According to MACE-MPA-0 (machine-learned potential), TaZrCN (P3m1) has an elastic constant C44 of 123.1 GPa, a Poisson's ratio (Hill average) of 0.271, a longitudinal speed of sound in a polycrystal of 6.778 km/s, a transverse speed of sound in a polycrystal of 3.799 km/s and an elastic Debye temperature of 554.1 K. At the r²SCAN level, GaInO3 (R-3) shows an elastic constant C44 of 73.93 GPa, a Poisson's ratio (Hill average) of 0.323, a longitudinal speed of sound in a polycrystal of 6.680 km/s, a transverse speed of sound in a polycrystal of 3.413 km/s and an elastic Debye temperature of 510.0 K. According to PET-OMat-S+D3(BJ) (machine-learned potential), Al3In2P4As (R3m) has an elastic constant C44 of 32.65 GPa, a Poisson's ratio (Hill average) of 0.289, a Vickers hardness (empirical estimate) of 5.563 GPa, a longitudinal speed of sound in a polycrystal of 5.774 km/s, a transverse speed of sound in a polycrystal of 3.148 km/s and an elastic Debye temperature of 368.9 K. According to GGA-PBEsol, Pb6S5Se (P-3m1) has an elastic constant C44 of 50.62 GPa, a Poisson's ratio (Hill average) of 0.266, a longitudinal speed of sound in a polycrystal of 3.601 km/s, a transverse speed of sound in a polycrystal of 2.032 km/s and an elastic Debye temperature of 227.1 K. According to PET-OMat-S (machine-learned potential), Ni2Pt3Co (P4/mmm) has an elastic constant C44 of 110.3 GPa, a Poisson's ratio (Hill average) of 0.302, a longitudinal speed of sound in a polycrystal of 4.457 km/s, a transverse speed of sound in a polycrystal of 2.372 km/s and an elastic Debye temperature of 332.5 K. According to MACE-MPA-0 (machine-learned potential), VAlC2 (P63mc) has an elastic constant C44 of 69.59 GPa. At the PET-OMat-S+D3(BJ) (machine-learned potential) level, lithium thiogallate (LiGaS2) (R3m) shows an elastic constant C44 of 11.96 GPa. According to MACE-MPA-0 (machine-learned potential), SnTiCd2O6 (R3) has an elastic constant C44 of 23.91 GPa. At the PET-OMAD-S+D3(BJ) (machine-learned potential) level, AlGaInP3 (P3m1) shows an elastic constant C44 of 31.44 GPa. According to MACE-MPA-0 (machine-learned potential), AlInScYO6 (R3) has an elastic constant C44 of 72.07 GPa, a highest zone-centre vibration of the computed cell of 608.0 cm⁻¹, an energy of mixing from Sc2InAlO6 and Y2InAlO6 in the R3 structure of 19.72 meV/atom, a Poisson's ratio (Hill average) of 0.312, a longitudinal speed of sound in a polycrystal of 7.211 km/s and a transverse speed of sound in a polycrystal of 3.770 km/s. At the PET-OMat-S+D3(BJ) (machine-learned potential) level, CdZn3S2Se2 (P3m1) shows an elastic constant C44 of 21.00 GPa. At the SevenNet-0 (machine-learned potential) level, AlGaO3 (R3) shows an elastic constant C44 of 72.66 GPa. At the PET-OMAD-S (machine-learned potential) level, Sn3In (I4/mmm) shows an elastic constant C44 of 18.37 GPa, a highest zone-centre vibration of the computed cell of 112.1 cm⁻¹, a Poisson's ratio (Hill average) of 0.427, a longitudinal speed of sound in a polycrystal of 2.866 km/s, a transverse speed of sound in a polycrystal of 1.020 km/s and an elastic Debye temperature of 116.4 K. According to PET-MAD-S 1.6 (machine-learned potential), WNb3Hf2N6 (P3m1) has an elastic constant C44 of 161.4 GPa. At the PET-OMat-S (machine-learned potential) level, manganese metastannate (MnSnO3) (R3c) (remark: not the ground state) shows an elastic constant C44 of 72.02 GPa, a Poisson's ratio (Hill average) of 0.300, a longitudinal speed of sound in a polycrystal of 6.399 km/s, a transverse speed of sound in a polycrystal of 3.422 km/s and an elastic Debye temperature of 492.8 K. At the PET-OMAD-S (machine-learned potential) level, Sn2ZnPt (P-3m1) shows an elastic constant C44 of 29.60 GPa, a Poisson's ratio (Hill average) of 0.371, a longitudinal speed of sound in a polycrystal of 3.320 km/s, a transverse speed of sound in a polycrystal of 1.505 km/s and an elastic Debye temperature of 183.8 K. According to SevenNet-l3i5 (machine-learned potential), CoZnTe2 (P-3m1) has an elastic constant C44 of 21.76 GPa, a Poisson's ratio (Hill average) of 0.338, a longitudinal speed of sound in a polycrystal of 3.536 km/s, a transverse speed of sound in a polycrystal of 1.751 km/s and an elastic Debye temperature of 215.1 K. According to PET-MAD-S 1.6+D3(BJ) (machine-learned potential), BiSbSeTe2 (R3m) has an elastic constant C44 of 21.65 GPa. At the PET-OMAD-S (machine-learned potential) level, MoSi3C4 (P3m1) shows an elastic constant C44 of 82.28 GPa. According to PET-OMAD-S (machine-learned potential), Cd3ZnMg2SSe5 (P3m1) has an elastic constant C44 of 11.94 GPa, a highest zone-centre vibration of the computed cell of 306.8 cm⁻¹ and an energy of mixing from Mg2Zn4SSe5 and Mg2Cd4SSe5 in the P3m1 structure of 18.36 meV/atom. Measurements on MoO3 (Pnma) find a Debye temperature of 340 K (calorimetric, specific heat). According to GGA-PBE, molybdenum(VI) oxide (MoO3) (P6/mmm) has an elastic constant C44 of 54.07 GPa, a Poisson's ratio (Hill average) of 0.239, a longitudinal speed of sound in a polycrystal of 8.693 km/s, a transverse speed of sound in a polycrystal of 5.090 km/s and an elastic Debye temperature of 678.2 K. At the PET-MAD-S 1.6 (machine-learned potential) level, Rb2SBr3I3 (R3m) shows an elastic constant C44 of 6.24 GPa, a highest zone-centre vibration of the computed cell of 280.0 cm⁻¹, a Poisson's ratio (Hill average) of 0.258, a longitudinal speed of sound in a polycrystal of 2.286 km/s, a transverse speed of sound in a polycrystal of 1.305 km/s and an elastic Debye temperature of 130.5 K. At the PET-MAD-S 1.6 (machine-learned potential) level, B6P5N (P31m) shows an elastic constant C44 of 149.4 GPa, a highest zone-centre vibration of the computed cell of 866.9 cm⁻¹, a Poisson's ratio (Hill average) of 0.142, a Vickers hardness (empirical estimate) of 26.34 GPa, a longitudinal speed of sound in a polycrystal of 11.72 km/s and a transverse speed of sound in a polycrystal of 7.570 km/s. According to PET-MAD-S 1.6 (machine-learned potential), rubidium graphite (RbC8) (P6/mmm) has an elastic constant C44 of 1.08 GPa and a Poisson's ratio (Hill average) of 0.260. At the PET-MAD-S 1.6 (machine-learned potential) level, NbTiCN (P4/mmm) shows an elastic constant C44 of 126.3 GPa. At the r²SCAN level, NaLiTaNbO6 (R3) shows an elastic constant C44 of 59.20 GPa, a highest zone-centre vibration of the computed cell of 920.1 cm⁻¹, a Poisson's ratio (Hill average) of 0.260, a longitudinal speed of sound in a polycrystal of 6.000 km/s, a transverse speed of sound in a polycrystal of 3.417 km/s and an elastic Debye temperature of 503.4 K. At the MACE-MPA-0 (machine-learned potential) level, Rb4IrCuC4 (P-3m1) shows an elastic constant C44 of 4.91 GPa. According to MACE-MPA-0 (machine-learned potential), AlInMgO4 (R3m) has an elastic constant C44 of 72.91 GPa, a Poisson's ratio (Hill average) of 0.311, a longitudinal speed of sound in a polycrystal of 7.163 km/s, a transverse speed of sound in a polycrystal of 3.753 km/s and an elastic Debye temperature of 553.0 K. At the PET-OMAD-S+D3(BJ) (machine-learned potential) level, Al3GaP2Sb2 (R3m) shows an elastic constant C44 of 27.59 GPa. According to PET-OMAD-S (machine-learned potential), GaSbP6 (R3m) has an elastic constant C44 of 33.37 GPa, a Poisson's ratio (Hill average) of 0.243, a longitudinal speed of sound in a polycrystal of 4.836 km/s, a transverse speed of sound in a polycrystal of 2.818 km/s and an elastic Debye temperature of 349.8 K. According to GGA-PBEsol, B2NP (R3m) has an elastic constant C44 of 179.0 GPa. As measured, LiNbO3 (R3c) has a C44 of 60 GPa (single crystal), a Poisson's ratio of 0.25, a longitudinal speed of sound of 6.6 km/s (single crystal), a transverse speed of sound of 3.57 km/s and a Debye temperature of 503 K. At the GGA-PBEsol level, ferroelectric lithium niobate shows an elastic constant C44 of 58.57 GPa, a Poisson's ratio (Hill average) of 0.260, a longitudinal speed of sound in a polycrystal of 6.556 km/s, a transverse speed of sound in a polycrystal of 3.736 km/s and an elastic Debye temperature of 564.2 K.